First-principles data

cubic Y2O3 in Ia-3, N on O's site next to a vacancy of O, charge +2, spin 1/2, about C1 symmetry by DD-PBE0 on HSE06 geometries => net spin on all the N atoms 0.88 electrons, net spin on all the O atoms 0.09 electrons, net spin on all the Y atoms 0.04 electrons
zinc(II) oxide, nitrogen interstitial (N_i), q = 0, S = 1/2, approximate Cs symmetry by r2SCAN on HSE06 geometries => net spin on all the N atoms 0.73 electrons, net spin on all the O atoms 0.22 electrons, net spin on all the Zn atoms 0.05 electrons